1. alpha-Al2O3 (R-3c), tungsten incorporated on the aluminum sublattice, ground-state structure at each charge state q: DFT-r2SCAN (remark: not checked against measurements) E(+1/0) - E_VBM 3.57 eV, pressure coefficient of the energy separation from the VBM up to the (+1/0) level 5 meV/GPa, pressure coefficient of EC − ε(+1/0) 45 meV/GPa
2. zinc-blende CdS, antimony incorporated on the sulfur sublattice: r2SCAN with HSE06 band edges + a polaron self-interaction correction (remark: may be too deep; this method missed its lab check) E(0/−1) - E_VBM 1.40 eV, E_CBM - E(0/−1) 0.70 eV
3. baddeleyite-type HfO2, fluorine interstitial: DD-RSH-CAM (remark: a lower state may be missing; the guest may have taken a host atom's site; this method missed its lab check) E(+1/−1) - E_VBM 2.56 eV, E_CBM - E(+1/−1) 4.22 eV
4. HfZrO4 (Pc), gold incorporated on the hafnium sublattice, atomically ordered alloy, global-minimum geometry for each charge state q: DFT-r2SCAN (remark: not checked against measurements) E(+1/0) - E_VBM 0.69 eV, pressure coefficient of the energy separation from the VBM up to the (+1/0) level -9 meV/GPa, pressure coefficient of EC − ε(+1/0) 22 meV/GPa
5. low quartz (SiO2), iridium incorporated on the silicon sublattice: DD-RSH-CAM (remark: spin-orbit coupling matters here, and is left out; less sure for a partly filled d or f shell; the host's gap may be too wide) E(+1/0) - E_VBM 3.90 eV, E_CBM - E(+1/0) 7.02 eV, E(0/−1) - E_VBM 6.04 eV, E_CBM - E(0/−1) 4.88 eV, E(−1/−2) - E_VBM 8.70 eV, E_CBM - E(−1/−2) 2.22 eV
6. ZrSiO4 (I41/amd), vacancy of Zr next to interstitial H, in its lowest form at each charge: DD-r2SCAN (remark: not checked against measurements) E(−1/−3) - E_VBM 2.45 eV, pressure coefficient of the energy separation from the VBM up to the (-1/-3) level 15 meV/GPa, pressure coefficient of EC − ε(-1/-3) 12 meV/GPa
7. InGaZnO4 (P2/m), sulfur incorporated on the oxygen sublattice, cation-ordered cell, O site with 3 In + 1 Zn neighbours and average bond length 2.12 Å, M = 0 μB at charge +4, M = 1 μB at charge +3: DFT-r2SCAN (remark: it has rearranged away from the named sites; one charge is never the lowest (negative U); an unsure charge correction; this method missed its lab check) E(+4/+3) - E_VBM 0.83 eV, E_CBM - E(+4/+3) 0.96 eV
8. Hf substitutional at the Mo site of freestanding single-layer 2H-MoTe2: r2SCAN+rVV10 + SOC (remark: its spin or shape changed in this method; such values missed their lab check) E(+1/0) - E_VBM -0.23 eV, E_CBM - E(+1/0) 1.26 eV, (+1/0) charge transition level relative to the vacuum level -5.17 eV, E(0/−1) - E_VBM 0.37 eV, E_CBM - E(0/−1) 0.67 eV, (0/-1) charge transition level relative to the vacuum level -4.58 eV
9. Sb adatom on free-standing monolayer black phosphorus: r2SCAN+rVV10 + SOC (remark: such values missed their lab check) E(+1/0) - E_VBM 0.36 eV, E_CBM - E(+1/0) 0.67 eV, (+1/0) charge transition level relative to the vacuum level -4.83 eV, E(0/−1) - E_VBM 1.14 eV, E_CBM - E(0/−1) -0.10 eV, (0/-1) charge transition level relative to the vacuum level -4.06 eV
10. wurtzite AlN (P63mc), Cd on Al's site: r2SCAN with HSE06 band edges + a polaron self-interaction correction (remark: may be too deep; the host's gap may be too narrow; this method missed its lab check) E(0/−1) - E_VBM 1.33 eV, E_CBM - E(0/−1) 4.27 eV
11. Al7BN8 (Cm), hafnium incorporated on the boron sublattice, ordered alloy: DFT-HSE06 (remark: spin-orbit coupling matters here, and is left out; less sure for a partly filled d or f shell; a lower state may be missing; the host's gap may be too narrow; this method missed its lab check) E(+1/−1) - E_VBM 4.52 eV, E_CBM - E(+1/−1) 0.53 eV
12. cubic SrTiO3 (Pm-3m), C on Ti's site: r2SCAN with HSE06 band edges (remark: the carriers may be the host's own; a charge may not be stable; the host's gap is unsure; the carriers probably lie mostly on the host's atoms) E(+4/0) - E_VBM 0.95 eV, E_CBM - E(+4/0) 2.38 eV
13. vacancy of Sn beside a vacancy of S in free-standing monolayer 1T-SnS2: DFT-HSE06 (remark: one charge is never the lowest in HSE06 (negative U); an unsure charge correction; a charge is only barely stable; such values missed their lab check) E(−1/−2) - E_VBM 2.29 eV, E_CBM - E(−1/−2) 0.23 eV, (-1/-2) charge transition level relative to the vacuum level -5.15 eV
14. cubic Y2O3, fluorine interstitial: DFT-HSE06 (remark: a lower state may be missing; the guest may have taken a host atom's site; the host's gap may be too narrow; this method missed its lab check) E(+1/−1) - E_VBM 1.24 eV, E_CBM - E(+1/−1) 4.42 eV
15. ferroelectric LiTaO3 (R3c), interstitial Cl: r2SCAN with HSE06 band edges (remark: a lower state may be missing; the host's gap is unsure; the guest may have taken a host atom's site) E(+1/−1) - E_VBM 2.64 eV, E_CBM - E(+1/−1) 2.79 eV
16. cubic In2O3, pair made of fluorine incorporated on the oxygen sublattice and the fluorine interstitial, ground-state structure at each charge state q: HSEsol (remark: not checked against measurements) E(+1/0) - E_VBM 0.26 eV, pressure coefficient of the energy separation from the VBM up to the (+1/0) level -10 meV/GPa, pressure coefficient of EC − ε(+1/0) 45 meV/GPa
17. α-GeSe, boron incorporated on the germanium sublattice: DD-RSH-CAM (remark: this method missed its lab check) E(+1/−1) - E_VBM 0.92 eV, E_CBM - E(+1/−1) 0.37 eV
18. zinc-blende AlAs, germanium incorporated on the aluminum sublattice: DFT-HSE06 (remark: this method missed its lab check) E(+1/0) - E_VBM 1.85 eV, E_CBM - E(+1/0) 0.24 eV
19. Si-for-Sn substitution in a freestanding 1T-phase SnSe2 monolayer: rev-vdW-DF2 (remark: one charge is never the lowest in HSE06 (negative U); such values missed their lab check) E(+1/0) - E_VBM -0.38 eV, E_CBM - E(+1/0) 1.09 eV, (+1/0) charge transition level relative to the vacuum level -6.55 eV
20. α-TeO2 (P41212), interstitial C: r2SCAN with HSE06 band edges (remark: a lower state may be missing; the host's gap may be too narrow) E(0/−1) - E_VBM 3.08 eV, E_CBM - E(0/−1) 1.09 eV
21. ZrO2 (Pca2_1), cobalt interstitial: r2SCAN with HSE06 band edges (remark: a lower state may be missing; less sure for a partly filled d or f shell; the host's gap may be too narrow) E(0/−1) - E_VBM 4.67 eV, E_CBM - E(0/−1) 0.83 eV
22. freestanding 2H-phase MoS2 monolayer with one S atom replaced by Cl under 4% in-plane biaxial tension: DFT-HSE06 (remark: depends on the cell's size; such values missed their lab check) E(+1/0) - E_VBM 0.76 eV, E_CBM - E(+1/0) 0.52 eV, (+1/0) charge transition level relative to the vacuum level -5.39 eV
23. Zr on W's site beside O on Se's site in free-standing monolayer 2H-WSe2: DFT-HSE06 (remark: such values missed their lab check) E(0/−1) - E_VBM 0.69 eV, E_CBM - E(0/−1) 1.39 eV, (0/-1) charge transition level relative to the vacuum level -4.79 eV, E(−1/−2) - E_VBM 1.67 eV, E_CBM - E(−1/−2) 0.41 eV, (-1/-2) charge transition level relative to the vacuum level -3.81 eV
24. α-GaN, molybdenum interstitial, ground-state structure at each charge state q: DFT-r2SCAN (remark: not checked against measurements) E(+3/+2) - E_VBM 1.01 eV, pressure coefficient of the energy separation from the VBM up to the (+3/+2) level -7 meV/GPa, pressure coefficient of EC − ε(+3/+2) 42 meV/GPa
25. 4H-SiC, pair made of titanium incorporated on the silicon sublattice and a carbon vacancy, hk pair with h on the C sublattice and k on the Si sublattice, net magnetic moment 0 μB when the charge is 0 and 1 μB when it is -1: DD-r2SCAN (remark: the spin is unsure) E(0/−1) - E_VBM 2.01 eV, E_CBM - E(0/−1) 1.50 eV
26. alpha-Si3N4, arsenic incorporated on the silicon sublattice, Wyckoff 6c, CN = 4 (N), d_avg = 1.74 Å: r2SCAN with HSE06 band edges (remark: an unsure finite-size correction; the host's gap may be too narrow; this method missed its lab check) E(−1/−3) - E_VBM 5.22 eV, E_CBM - E(−1/−3) 0.92 eV
27. CuAu-I GaAlAs2, copper interstitial, ordered alloy: DFT-HSE06 (remark: a lower state may be missing; a less sure level; may be too deep; less sure for a partly filled d or f shell; this method missed its lab check) E(+1/0) - E_VBM 1.67 eV, E_CBM - E(+1/0) 0.17 eV
28. Hf substitutional at the S site of freestanding single-layer 2H-WS2: r2SCAN+rVV10 + SOC (remark: such values missed their lab check) E(+1/0) - E_VBM -0.02 eV, E_CBM - E(+1/0) 1.73 eV, (+1/0) charge transition level relative to the vacuum level -5.74 eV, E(0/−1) - E_VBM 2.16 eV, E_CBM - E(0/−1) -0.45 eV, (0/-1) charge transition level relative to the vacuum level -3.56 eV
29. Zr atom at an interstitial site inside a suspended 1T-ZrS2 monolayer: rev-vdW-DF2 (remark: a carrier spreads over the cell; the same atoms are lower as another defect; such values missed their lab check) E(+1/0) - E_VBM 0.96 eV, E_CBM - E(+1/0) 0.17 eV, (+1/0) charge transition level relative to the vacuum level -5.63 eV
30. GaAl7N8 (Cm), chromium incorporated on the aluminum sublattice, ordered-alloy cell, site 4b, N coordination number 4, mean interatomic distance to these N atoms 1.89 Å: DD-RSH-CAM (remark: less sure for a partly filled d or f shell; this method missed its lab check) E(+1/0) - E_VBM 2.39 eV, E_CBM - E(+1/0) 3.60 eV, E(0/−1) - E_VBM 4.01 eV, E_CBM - E(0/−1) 1.97 eV
31. adsorbed O atom on suspended monolayer SnS with the puckered, black-phosphorus-like structure: dielectric-dependent range-separated hybrid r2SCAN (remark: one charge is never the lowest in HSE06 (negative U); a charge is only barely stable; such values missed their lab check) E(+1/0) - E_VBM 0.53 eV, E_CBM - E(+1/0) 2.56 eV, (+1/0) charge transition level relative to the vacuum level -5.14 eV
32. Al_i in amorphous Y2Si2O7, most stable site in each amorphous cell, cell-averaged: HSE06 on r2SCAN geometries (remark: not checked against measurements; a learned potential made the glass; a charge between them is left out, as it didn't stay on the guest) E(+3/+1) - E_VBM 4.32 eV